DFT results

## tetragonal S2 Sn1 (space group I41/amd)
derived from perturbation theory for the dielectric response (r²SCAN) results
highest principal index of refraction: 2.96
mean Born effective charge Z* of tin: 4.99 e

## Bi2GeTe4 (space group R-3m)
derived from perturbation theory for the dielectric response (r²SCAN) results
highest principal index of refraction: 5.76
mean Born effective charge Z* of bismuth: 6.47 e

## BiSeI (space group Pnma)
derived from perturbation theory for the dielectric response (r²SCAN) results
highest principal index of refraction: 3.41
mean Born effective charge Z* of bismuth: 5.12 e

## monoclinic Br2 Mo1 O2 (space group Cc)
derived from perturbation theory for the dielectric response (r²SCAN) results
highest principal index of refraction: 2.44
largest principal Born effective charge of Mo: 6.99 e

## tetragonal Bi1 In1 Li2 Te4 (space group I-42m)
derived from perturbation theory for the dielectric response (r²SCAN) results
highest principal index of refraction: 3.78
mean Born effective charge Z* of indium: 2.87 e

## tetragonal Cu2 I4 S1 Zr1 (space group I4/m)
derived from perturbation theory for the dielectric response (r²SCAN) results
highest principal index of refraction: 3.08
largest principal Born effective charge of Zr: 11.24 e

## monoclinic MoO3·H2O (space group P21/c)
derived from perturbation theory for the dielectric response (r²SCAN) results
highest principal index of refraction: 2.29
largest principal Born effective charge of Mo: 8.74 e

## tetragonal Hg1 Si1 Te4 Tl2 (space group I-42m)
derived from perturbation theory for the dielectric response (r²SCAN) results
highest principal index of refraction: 3.60
mean Born effective charge Z* of thallium: 2.49 e

## rhombohedral Bi2 Pb1 Po2 S2 (space group R-3m)
derived from perturbation theory for the dielectric response (r²SCAN) results
highest principal index of refraction: 4.71
mean Born effective charge Z* of lead: 5.06 e

## orthorhombic MoO2Cl2·H2O (space group Pmn21)
derived from perturbation theory for the dielectric response (r²SCAN) results
highest principal index of refraction: 1.99
largest principal Born effective charge of Mo: 6.70 e

## tetragonal Ag2 K1 S4 Sb1 (space group I-42m)
derived from perturbation theory for the dielectric response (r²SCAN) results
highest principal index of refraction: 2.55
mean Born effective charge Z* of antimony: 3.17 e

## monoclinic Bi2 Se3 (space group Cm)
derived from perturbation theory for the dielectric response (r²SCAN) results
highest principal index of refraction: 5.37
mean Born effective charge Z* of bismuth: 6.77 e